bare zinc-blende ZnS(110), recoil ejection of S from the surface, S atom 2.05 Å below the topmost atom, with 4 S-Zn bonds to the surface, 10.14 eV recoil along the outward surface normal, 1.22 nm² cell, 0 K, single trajectory | r²SCAN molecular dynamics | greatest force pulling the S back 4.42 eV/Å | rise of the S at the greatest force 0.80 Å | angle of its flight from the normal (as the S comes clear) 22 degrees | kinetic energy of its lateral motion (as the S comes clear) 0.14 eV | kinetic energy of the slab (as the S comes clear) 0.79 eV | largest displacement in the slab (as the S comes clear) 1.26 Å